DFT results

- wurtzite cadmium telluride: MACE-MPA-0 (machine-learned potential) energy difference ΔE vs. the rock salt (B1) structure -179.9 meV atom⁻¹
- AgCuAl (space group I4mm, #107): PW91 N(E) within ~0.2 eV of E_F 0.224 states/eV per atom, ⟨v_F⟩ 11.09 10⁵ m/s
- ordered NiGe0.5Si0.5 (space group Pmc2_1, #26), -3% biaxial strain in the (001) plane: SevenNet-l3i5 (machine-learned potential) E_strained − E_unstrained 9.355 meV atom⁻¹, average in-plane stress (tensile positive) -3.954 GPa
- ordered Zr0.125Ti0.875N (space group C2/m, #12), +1% biaxial strain in the (001) plane: vdW-DF-C09 calculated electronic band gap 0.00 eV